DFT results

When the etch step (*Si)3SiCl + Cl2(g) → (*Si)2SiCl2 + *SiCl (Cl2 breaking the Si-Si back bond) on Si(111):H with one H per top Si (simulation cell with a 1.15 nm² cross-section parallel to the surface) is calculated with transition-state theory on HSE06-D3(BJ)//r²SCAN+rVV10 (remark: r2SCAN+rVV10 missed its lab check on barriers; a lower path may exist), the lg(r/s⁻¹) per free surface site at 25 °C, starting from the gas at a pressure of 1 Torr is -14.0, the lg(r/s⁻¹) per free surface site at 250 °C, starting from the gas at a pressure of 1 Torr is -6.9, the lg(r/s⁻¹) per free surface site at 600 °C, starting from the gas at a pressure of 1 Torr is -3.0, the log10(k/s⁻¹) from the adsorbed state at 25 °C is -7.8, the log10(k/s⁻¹) from the adsorbed state at 250 °C is 0.7 and the log10(k/s⁻¹) from the adsorbed state at 600 °C is 5.2.